| Compound | Space group | System | Functional | Remark | Top optical phonon [cm-1] |
|---|---|---|---|---|---|
| cesium barium bromide (CsBaBr₃) | Pnma | in the CsPbBr₃ lattice | DFT (r2SCAN) | without LO-TO splitting | 163 |
| SrMg4Sc | F-43m | +2.4% uniaxial strain along [110] | PET-OMat-S (machine-learned potential) | without LO-TO splitting | 305 |
| MnSiO₃ | R-3 | - | DFT (r2SCAN) | without LO-TO splitting | 792 |
| Co3Al2Ge2 | Immm | -1% biaxial strain in the (100) plane | DFT-PBEsol | without LO-TO splitting | 405 |
| SnTe2 | P-3m1 | - | DFT (LDA) | without LO-TO splitting | 147 |
| rhodium iridium antimonide (Rh₂IrSb) | I4/mmm | in the Rh₂CoSb lattice | DFT (r2SCAN) | without LO-TO splitting | 227 |
| strontium chromium niobium oxide (Sr₂CrNbO₆) | C2/m | - | CAM-B3LYP | not the ground state; without LO-TO splitting | 870 |
| GaAl₂P₂Sb | I-4m2 | - | PET-MAD-S 1.6 (machine-learned potential) | without LO-TO splitting | 409 |